Calculated properties

r²SCAN gives Ca3Mg5S8 (space group R-3m) a magnetic moment per atom of 0.0 μ_B/atom.
r2SCAN+U+rVV10 predicts that RbBa₁₆V₇I₄₈ (space group P1̄) (remark: the magnetic order is undecided) has a magnetic moment per atom of 0.3 μ_B/atom.